When Ag substituting for V (12-fold site) in V5Se4 (space group I4/m) (1 in 15) is calculated with DFT-r2SCAN, the lattice parameter a is 9.343 Å, the unit-cell parameter c is 3.320 Å, the average bond length at the dopant site (12 nearest neighbors) is 2.745 Å and the volume change per atom is 1.043 %.
When intermetallic Cu2ZnAl2 (space group Pmmn, no. 59) is calculated with DFT-r2SCAN, the lattice parameter a is 4.083 Å, the b lattice parameter is 4.086 Å, the unit-cell parameter c is 8.619 Å, the ρ_calc is 5.691 g cm⁻³, the mean distance to the closest neighbouring atom is 2.472 Å and the minimum interatomic distance is 2.460 Å.
We ran DFT-r2SCAN on intermetallic Ta6W5Al (space group C2/m, no. 12) and found that its lattice parameter a is 7.899 Å, its b lattice parameter is 13.73 Å and its unit-cell parameter c is 4.549 Å.
When V substituting for Ti in MgTiCu4In2 (space group P4/mmm) (1 in 4) is calculated with DFT-r2SCAN, the lattice parameter a is 4.401 Å, the unit-cell parameter c is 6.263 Å, the average bond length at the dopant site (8 nearest neighbors) is 2.616 Å and the volume change per atom is -0.618 %.
We ran DFT-PBEsol on Gd(La) (site 1 of 2) in lanthanum cobalt silicide (La2CoSi) (space group R3m, no. 160) (1 in every 14 substituted) and found that its lattice parameter a is 4.032 Å, its unit-cell parameter c is 22.52 Å, its average bond length at the dopant site (6 nearest neighbors) is 2.899 Å and its volume change per atom is -0.898 %.
When Ti(Hf) in hafnium copper germanide (HfCuGe2) (space group P4/nmm, no. 129) (1 in every 8 substituted) is calculated with DFT-r2SCAN, the lattice parameter a is 3.756 Å, the unit-cell parameter c is 9.066 Å, the average bond length at the dopant site (12 nearest neighbors) is 2.862 Å and the volume change per atom is -0.890 %.
We ran r2SCAN+D3(BJ) on S1 Se1 Te2 Zr2 (space group Pm, no. 6) and found that its lattice parameter a is 6.433 Å, its b lattice parameter is 3.857 Å, its unit-cell parameter c is 6.676 Å, its ρ_calc is 5.500 g cm⁻³, its mean distance to the closest neighbouring atom is 2.695 Å and its lattice parameter β (conventional cell) is 90.14 deg.
When Si substituting for C (site 2 of 2) in TiMoC2 (space group R3m) (12.5% Si) is calculated with DFT-r2SCAN, the lattice parameter a is 3.085 Å, the unit-cell parameter c is 15.99 Å, the average bond length at the dopant site (6 nearest neighbors) is 2.312 Å and the volume change per atom is 7.059 %.